compound; space group; method; remark; average Mn-site bond length (2 nearest neighbors) [Å]
MnBaSO; P21/m; HSE; -; 1.987
MnC2N2SeS; Cm; r²SCAN+rVV10; not the ground state; 2.046